Relaxed structures from a DFT study of atomic Cl adsorbed on Si-terminated C54-TiSi2(111) precovered with 1.7 C6H6 per nm²

They can include metastable forms and reference structures, such as a clean host or a free molecule. Learned potentials proposed many of the starting structures, and made any amorphous part.

A slab (C18ClH18Si64Ti32), relaxed in rev-vdW-DF2 with the first 40 atoms held:
133
Lattice="13.9682 0 0 -5.9337 13.0041 0 0 0 25" pbc="T T F"
Si 10.981 0.555 6
Si 1.509 2.181 6
Si 6.006 3.806 6
Si 10.502 5.432 6
Si 1.03 7.057 6
Si 5.526 8.683 6
Si -3.946 10.308 6
Si 0.551 11.934 6
Si 8.08 1.548 6.934
Si -1.392 3.174 6.934
Si 3.104 4.799 6.934
Si 7.601 6.425 6.934
Si -1.871 8.05 6.934
Si 2.625 9.676 6.934
Si 7.122 11.301 6.934
Si -2.35 12.927 6.934
Ti 13.449 0.798 7.256
Ti 3.977 2.423 7.256
Ti 8.473 4.049 7.256
Ti -0.999 5.674 7.256
Ti 3.498 7.3 7.256
Ti 7.994 8.925 7.256
Ti -1.478 10.551 7.256
Ti 3.019 12.176 7.256
Ti 6.051 0.165 8.19
Ti 10.548 1.791 8.19
Ti 1.076 3.416 8.19
Ti 5.572 5.042 8.19
Ti 10.068 6.667 8.19
Ti 0.597 8.293 8.19
Ti 5.093 9.918 8.19
Ti -4.379 11.544 8.19
Si 1.948 1.04 8.512
Si 6.445 2.666 8.512
Si 10.941 4.291 8.512
Si 1.469 5.917 8.512
Si 5.965 7.542 8.512
Si -3.506 9.168 8.512
Si 0.99 10.793 8.512
Si 5.486 12.419 8.512
Si -1.45 6.986 9.443
Si 8.508 0.451 9.458
Si 13.005 2.091 9.473
Si 3.528 3.704 9.452
Si 8.026 5.335 9.455
Si 3.053 8.579 9.457
Si 7.547 10.212 9.455
Si -1.931 11.836 9.451
Si 4.344 1.292 9.735
Si 8.82 2.919 9.731
Si -0.665 4.584 9.736
Si 3.856 6.171 9.73
Si 8.357 7.799 9.74
Si -1.114 9.434 9.737
Si 3.377 11.045 9.74
Si 7.879 12.676 9.739
Si 10.915 0.667 10.536
Si 1.472 2.278 10.515
Si 5.928 3.916 10.53
Si 10.438 5.547 10.514
Si 0.95 7.158 10.52
Si 5.467 8.796 10.545
Si -4.011 10.411 10.541
Si 0.479 12.046 10.542
Ti 6.812 1.528 11.127
Ti 11.303 3.159 11.135
Ti 1.847 4.771 11.138
Ti 6.329 6.404 11.123
Ti -3.133 8.02 11.148
Ti 1.357 9.649 11.139
Ti 5.855 11.285 11.141
Ti -3.609 12.901 11.142
Ti 13.371 0.928 11.904
Ti 3.899 2.557 11.885
Ti 8.382 4.191 11.894
Ti 3.447 7.434 11.89
Ti 7.906 9.071 11.894
Ti -1.573 10.695 11.898
Ti 2.931 12.313 11.902
Ti -1.079 5.808 11.986
Si 4.701 0.219 12.281
Si 9.183 1.853 12.255
Si -0.288 3.446 12.343
Si 4.211 5.097 12.272
Si 8.663 6.738 12.295
Si -0.766 8.36 12.269
Si 3.729 9.976 12.271
Si 8.224 11.592 12.251
Si 11.062 0.467 12.89
Si 1.606 2.05 12.873
Si 6.085 3.692 12.876
Si 10.534 5.38 12.865
Si 1.149 7.067 12.86
Si 5.619 8.592 12.909
Si -3.868 10.206 12.901
Si 0.643 11.818 12.901
Cl -0.563 4.617 14.343
H 6.436 5.485 15.598
C 7.518 5.47 15.746
H 7.702 7.622 15.71
H 8.013 11 15.737
H 7.637 3.312 15.804
C 8.228 6.67 15.81
H -3.566 11.698 15.791
C 8.273 12.055 15.85
C 8.192 4.25 15.86
H -1.304 7.397 15.892
C -4.356 12.446 15.883
H 6.216 12.706 15.927
C 13.197 0.011 15.953
C 1.909 0.792 16.018
H 2.957 1.099 16.038
C 9.576 4.232 16.041
C 9.612 6.652 15.994
H 1.174 7.263 15.952
H 10.168 7.591 16.04
C 0.682 8.238 15.984
C -0.713 8.313 15.963
H 2.535 9.347 16.047
C 1.444 9.405 16.048
H -2.436 9.614 16.006
C -1.345 9.556 16.022
C -0.442 1.361 16.088
C 0.898 1.752 16.121
H 10.105 3.279 16.119
C 10.287 5.433 16.11
C 0.811 10.649 16.11
C -0.585 10.724 16.102
H 12.739 2.115 16.152
H 1.154 2.809 16.22
H 1.407 11.561 16.17
H -1.077 11.697 16.15
H 11.368 5.414 16.255

A slab (C18ClH18Si64Ti32), relaxed in rev-vdW-DF2 with the first 40 atoms held:
133
Lattice="13.9682 0 0 -5.9337 13.0041 0 0 0 25" pbc="T T F"
Si 10.981 0.555 6
Si 1.509 2.181 6
Si 6.006 3.806 6
Si 10.502 5.432 6
Si 1.03 7.057 6
Si 5.526 8.683 6
Si -3.946 10.308 6
Si 0.551 11.934 6
Si 8.08 1.548 6.934
Si -1.392 3.174 6.934
Si 3.104 4.799 6.934
Si 7.601 6.425 6.934
Si -1.871 8.05 6.934
Si 2.625 9.676 6.934
Si 7.122 11.301 6.934
Si -2.35 12.927 6.934
Ti 13.449 0.798 7.256
Ti 3.977 2.423 7.256
Ti 8.473 4.049 7.256
Ti -0.999 5.674 7.256
Ti 3.498 7.3 7.256
Ti 7.994 8.925 7.256
Ti -1.478 10.551 7.256
Ti 3.019 12.176 7.256
Ti 6.051 0.165 8.19
Ti 10.548 1.791 8.19
Ti 1.076 3.416 8.19
Ti 5.572 5.042 8.19
Ti 10.068 6.667 8.19
Ti 0.597 8.293 8.19
Ti 5.093 9.918 8.19
Ti -4.379 11.544 8.19
Si 1.948 1.04 8.512
Si 6.445 2.666 8.512
Si 10.941 4.291 8.512
Si 1.469 5.917 8.512
Si 5.965 7.542 8.512
Si -3.506 9.168 8.512
Si 0.99 10.793 8.512
Si 5.486 12.419 8.512
Si 8.023 5.36 9.443
Si 8.512 0.462 9.471
Si 13 2.083 9.452
Si 3.531 3.707 9.455
Si -1.446 6.956 9.457
Si 3.049 8.584 9.456
Si 7.542 10.215 9.451
Si -1.924 11.831 9.458
Si 4.326 1.291 9.729
Si 8.806 2.959 9.737
Si -0.639 4.547 9.73
Si 3.858 6.174 9.74
Si 8.357 7.809 9.733
Si -1.118 9.422 9.741
Si 3.383 11.047 9.736
Si 7.884 12.674 9.741
Si 10.954 0.651 10.51
Si 1.432 2.288 10.537
Si 5.953 3.921 10.52
Si 10.422 5.531 10.533
Si 0.968 7.172 10.546
Si 5.46 8.786 10.541
Si -4.015 10.418 10.534
Si 0.483 12.045 10.524
Ti 6.806 1.53 11.124
Ti 11.318 3.144 11.148
Ti 1.832 4.779 11.122
Ti 6.339 6.397 11.148
Ti -3.139 8.025 11.141
Ti 1.359 9.662 11.14
Ti 5.864 11.274 11.138
Ti -3.614 12.907 11.134
Ti 13.38 0.943 11.893
Ti 3.885 2.565 11.884
Ti -1.059 5.813 11.886
Ti 3.407 7.447 11.897
Ti 7.899 9.074 11.893
Ti -1.55 10.693 11.905
Ti 2.946 12.306 11.894
Ti 8.384 4.186 11.986
Si 4.696 0.23 12.262
Si -0.277 3.474 12.263
Si 4.163 5.116 12.284
Si 8.708 6.735 12.265
Si -0.767 8.351 12.269
Si 3.723 9.971 12.267
Si 8.228 11.608 12.283
Si 9.163 1.819 12.353
Si 11.072 0.437 12.857
Si 1.604 2.095 12.901
Si 6.03 3.749 12.868
Si 10.613 5.43 12.884
Si 1.119 6.964 12.909
Si 5.604 8.594 12.902
Si -3.856 10.228 12.883
Si 0.647 11.863 12.88
Cl 8.852 2.894 14.35
H 8.294 8.82 15.249
H -0.904 4.887 15.297
H 11.574 2.897 15.38
H 3.078 0.288 15.524
H 5.148 1.673 15.532
C -0.502 3.919 15.605
C 8.709 7.889 15.642
H -3.217 8.594 15.593
C 5.208 0.597 15.711
C 12.627 2.802 15.654
C -1.887 12.825 15.712
H 6.787 6.91 15.76
C 10.084 7.766 15.843
H 7.36 0.597 15.893
C 0.85 3.796 15.93
H 1.508 4.667 15.875
C 7.861 6.817 15.933
H -2.721 10.848 15.939
C -1.808 11.448 15.93
C 0.518 12.996 15.912
C 13.143 1.561 16.034
H 12.49 0.686 16.069
C -0.567 10.84 16.131
C 0.596 11.614 16.118
C 1.365 2.554 16.312
C 10.612 6.575 16.346
H -0.503 9.761 16.289
H 1.569 11.139 16.264
C 0.526 1.437 16.367
C 8.39 5.627 16.434
H -2.28 6.481 16.51
H 2.421 2.459 16.574
C 9.765 5.506 16.643
H 0.925 0.467 16.671
H 7.729 4.787 16.656
H 10.178 4.574 17.032

A slab (C18ClH18Si64Ti32), relaxed in rev-vdW-DF2 with the first 40 atoms held:
133
Lattice="13.9682 0 0 -5.9337 13.0041 0 0 0 25" pbc="T T F"
Si 10.981 0.555 6
Si 1.509 2.181 6
Si 6.006 3.806 6
Si 10.502 5.432 6
Si 1.03 7.057 6
Si 5.526 8.683 6
Si -3.946 10.308 6
Si 0.551 11.934 6
Si 8.08 1.548 6.934
Si -1.392 3.174 6.934
Si 3.104 4.799 6.934
Si 7.601 6.425 6.934
Si -1.871 8.05 6.934
Si 2.625 9.676 6.934
Si 7.122 11.301 6.934
Si -2.35 12.927 6.934
Ti 13.449 0.798 7.256
Ti 3.977 2.423 7.256
Ti 8.473 4.049 7.256
Ti -0.999 5.674 7.256
Ti 3.498 7.3 7.256
Ti 7.994 8.925 7.256
Ti -1.478 10.551 7.256
Ti 3.019 12.176 7.256
Ti 6.051 0.165 8.19
Ti 10.548 1.791 8.19
Ti 1.076 3.416 8.19
Ti 5.572 5.042 8.19
Ti 10.068 6.667 8.19
Ti 0.597 8.293 8.19
Ti 5.093 9.918 8.19
Ti -4.379 11.544 8.19
Si 1.948 1.04 8.512
Si 6.445 2.666 8.512
Si 10.941 4.291 8.512
Si 1.469 5.917 8.512
Si 5.965 7.542 8.512
Si -3.506 9.168 8.512
Si 0.99 10.793 8.512
Si 5.486 12.419 8.512
Si -1.449 6.983 9.443
Si 8.505 0.454 9.457
Si 13.006 2.089 9.47
Si 3.526 3.708 9.452
Si 8.028 5.332 9.456
Si 3.052 8.581 9.457
Si 7.546 10.212 9.453
Si -1.929 11.838 9.454
Si 4.343 1.297 9.731
Si 8.824 2.918 9.736
Si -0.663 4.583 9.738
Si 3.856 6.172 9.736
Si 8.354 7.8 9.735
Si -1.115 9.433 9.736
Si 3.375 11.049 9.737
Si 7.878 12.673 9.736
Si 10.906 0.67 10.523
Si 1.468 2.28 10.503
Si 5.928 3.915 10.538
Si 10.448 5.546 10.516
Si 0.952 7.156 10.536
Si 5.466 8.799 10.542
Si -4.014 10.412 10.547
Si 0.487 12.044 10.541
Ti 6.817 1.529 11.133
Ti 11.305 3.156 11.132
Ti 6.328 6.406 11.122
Ti -3.133 8.022 11.147
Ti 1.359 9.649 11.138
Ti 5.856 11.29 11.137
Ti -3.611 12.905 11.14
Ti 1.847 4.767 11.152
Ti 13.374 0.932 11.89
Ti 3.906 2.562 11.889
Ti 8.391 4.191 11.894
Ti 3.439 7.435 11.897
Ti 7.904 9.079 11.889
Ti -1.571 10.688 11.899
Ti 2.94 12.317 11.907
Ti -1.09 5.807 11.986
Si 4.706 0.216 12.241
Si 3.736 9.973 12.244
Si 9.19 1.854 12.28
Si 4.215 5.099 12.279
Si 8.664 6.742 12.268
Si -0.763 8.357 12.277
Si 8.216 11.602 12.272
Si -0.301 3.447 12.368
Si 11.079 0.481 12.876
Si 1.602 2.066 12.853
Si 6.103 3.716 12.89
Si 10.527 5.392 12.87
Si 1.144 7.03 12.883
Si 5.618 8.59 12.904
Si -3.864 10.231 12.911
Si 0.635 11.819 12.896
Cl -0.646 4.529 14.374
H 7.998 8.416 15.373
H 5.455 1.551 15.586
H 6.55 6.405 15.584
C 8.44 7.451 15.631
H -1.856 12.479 15.565
C 3.601 0.447 15.712
C 4.372 1.612 15.723
H -3.511 8.225 15.713
H 2.951 10.663 15.717
H 5.441 10.702 15.727
C 7.626 6.322 15.754
C 9.819 7.345 15.825
C 3.482 11.612 15.819
C 4.879 11.633 15.829
H -4.321 12.621 15.845
C 2.217 0.527 15.871
C 3.761 2.856 15.903
H 4.364 3.767 15.909
H 1.673 12.787 15.934
C 2.765 12.806 15.938
C 5.556 12.85 15.943
H 6.649 12.868 15.937
C 1.604 1.773 16.042
C 9.375 1.018 16.056
C 10.771 1.042 16.054
H 8.811 1.949 16.133
H 11.306 1.992 16.122
C 2.377 2.938 16.064
C 8.191 5.087 16.079
C 10.386 6.108 16.143
H 0.519 1.841 16.158
H 1.894 3.909 16.184
H 7.553 4.205 16.173
C 9.57 4.98 16.274
H -2.504 6.021 16.287
H 10.016 4.017 16.527

A slab (C18ClH18Si64Ti32), relaxed in rev-vdW-DF2 with the first 40 atoms held:
133
Lattice="13.9682 0 0 -5.9337 13.0041 0 0 0 25" pbc="T T F"
Si 10.981 0.555 6
Si 1.509 2.181 6
Si 6.006 3.806 6
Si 10.502 5.432 6
Si 1.03 7.057 6
Si 5.526 8.683 6
Si -3.946 10.308 6
Si 0.551 11.934 6
Si 8.08 1.548 6.934
Si -1.392 3.174 6.934
Si 3.104 4.799 6.934
Si 7.601 6.425 6.934
Si -1.871 8.05 6.934
Si 2.625 9.676 6.934
Si 7.122 11.301 6.934
Si -2.35 12.927 6.934
Ti 13.449 0.798 7.256
Ti 3.977 2.423 7.256
Ti 8.473 4.049 7.256
Ti -0.999 5.674 7.256
Ti 3.498 7.3 7.256
Ti 7.994 8.925 7.256
Ti -1.478 10.551 7.256
Ti 3.019 12.176 7.256
Ti 6.051 0.165 8.19
Ti 10.548 1.791 8.19
Ti 1.076 3.416 8.19
Ti 5.572 5.042 8.19
Ti 10.068 6.667 8.19
Ti 0.597 8.293 8.19
Ti 5.093 9.918 8.19
Ti -4.379 11.544 8.19
Si 1.948 1.04 8.512
Si 6.445 2.666 8.512
Si 10.941 4.291 8.512
Si 1.469 5.917 8.512
Si 5.965 7.542 8.512
Si -3.506 9.168 8.512
Si 0.99 10.793 8.512
Si 5.486 12.419 8.512
Si 8.507 0.452 9.457
Si 13 2.08 9.457
Si 3.534 3.706 9.454
Si 8.027 5.328 9.457
Si -1.443 6.959 9.46
Si 3.045 8.581 9.455
Si 7.528 10.2 9.451
Si -1.929 11.838 9.453
Si 4.337 1.298 9.731
Si 8.836 2.919 9.742
Si -0.636 4.543 9.742
Si 3.857 6.17 9.74
Si 8.347 7.795 9.73
Si -1.125 9.43 9.746
Si 3.377 11.042 9.729
Si 7.874 12.673 9.725
Si 10.913 0.667 10.526
Si 1.438 2.297 10.528
Si 5.943 3.914 10.54
Si 10.436 5.54 10.538
Si -4.013 10.438 10.538
Si 0.458 12.041 10.538
Si 0.973 7.167 10.557
Si 5.439 8.79 10.563
Ti 6.819 1.523 11.135
Ti 11.317 3.151 11.146
Ti 1.844 4.772 11.135
Ti 6.335 6.403 11.133
Ti -3.141 8.043 11.137
Ti 1.356 9.663 11.129
Ti 5.862 11.284 11.144
Ti -3.609 12.918 11.125
Ti 13.389 0.915 11.902
Ti 3.896 2.564 11.893
Ti 8.392 4.177 11.907
Ti -1.074 5.795 11.906
Ti 3.408 7.434 11.905
Ti 7.897 9.035 11.906
Ti 2.945 12.308 11.893
Ti -1.562 10.678 11.967
Si 8.714 6.697 12.249
Si -0.737 8.321 12.22
Si 3.751 9.962 12.243
Si 8.311 11.567 12.232
Si 4.707 0.223 12.268
Si 9.189 1.845 12.28
Si -0.273 3.454 12.281
Si 4.212 5.098 12.278
Si 11.072 0.467 12.87
Si 1.614 2.077 12.887
Si 6.09 3.697 12.893
Si 10.598 5.332 12.902
Si 1.127 6.911 12.924
Si 5.622 8.569 12.934
Si -3.896 10.035 12.894
Si 0.671 11.871 12.899
Cl -2.459 10.465 14.58
H 6.697 6.172 15.563
H 8.391 7.994 15.579
H 2.798 9.284 15.555
H 4.444 11.146 15.621
C 7.749 5.937 15.742
C 8.7 6.96 15.746
C 2.458 10.307 15.732
H -5.121 12.028 15.731
H 6.53 12.939 15.72
C 0.646 0.099 15.82
C 13.315 0.614 15.809
C 3.381 11.354 15.766
H 2.751 0.563 15.925
C 1.735 0.965 15.934
C -0.864 1.992 15.912
H 12.088 2.392 15.882
H 7.4 3.815 15.944
C 8.144 4.614 15.949
H -3.174 7.458 15.938
H 0.371 9.756 15.86
C 1.098 10.571 15.902
H 9.603 0.479 16.006
C 1.524 2.344 16.043
C 0.223 2.857 16.036
C 10.049 6.659 15.951
C 2.946 12.665 15.981
H 2.377 3.021 16.129
H 0.063 3.935 16.108
C 0.662 11.884 16.113
C 9.491 4.311 16.159
C 10.444 5.333 16.156
H -0.403 12.087 16.243
C 1.587 12.93 16.157
H 7.178 0.951 16.317
H 9.797 3.275 16.321
H 11.499 5.098 16.316
